First-principles data

1. Zr2Cu2GeSiP2 (P-4m2), Ta substituting for Zr, 1 in 8: r²SCAN density of states within about 0.4 eV of the Fermi level 0.214 states/eV per atom
2. MgIrAgIn (F-43m), copper substitutional on silver, site fraction 1/8: r²SCAN density of states within about 0.4 eV of the Fermi level 0.369 states/eV per atom
3. RuPt14Pd (P4/mmm), neutral platinum monovacancy (site 2 of 5), supercell of 32 atoms: r²SCAN density of states within about 0.4 eV of the Fermi level 1.432 states/eV per atom
4. Pt4Cu3Al (C2/m): r²SCAN density of states within about 0.4 eV of the Fermi level 0.409 states/eV per atom
5. Y4GeBi2Te (P2/m): r²SCAN density of states within about 0.4 eV of the Fermi level 0.180 states/eV per atom
6. NbRh (P4/mmm): rev-vdW-DF2 density of states within about 0.4 eV of the Fermi level 0.864 states/eV per atom
7. Pt2Al3 (P-3m1), W substituting for Al (11-fold site), 1 in 27: r²SCAN density of states within about 0.4 eV of the Fermi level 0.216 states/eV per atom
8. Ni2InSn3 (P42/mcm): HSE density of states within about 0.4 eV of the Fermi level 0.272 states/eV per atom
9. cubic BaFeO3 (Pm-3m), Sb substituting for Fe, 1 in 7: GGA-PBEsol density of states within about 0.4 eV of the Fermi level 0.221 states/eV per atom, spin polarisation near the Fermi level -29.65 %, net spin moment of the cell 22.02 μB, largest spin moment on one atom 2.849 μB
10. HfRuCoAl (F-43m): HSE density of states within about 0.4 eV of the Fermi level 0.029 states/eV per atom
11. Y2Pt2GaSn2 (P1): r²SCAN density of states within about 0.4 eV of the Fermi level 0.386 states/eV per atom, energy of mixing from Y2Pt2Ga3 and Y2Pt2Sn3 in the C2/m structure -15.86 meV/atom
12. Mn2ZnC (P63/mmc): rMS-RPBEl density of states within about 0.4 eV of the Fermi level 0.437 states/eV per atom, spin polarisation near the Fermi level -38.96 %, largest spin moment on one atom 2.546 μB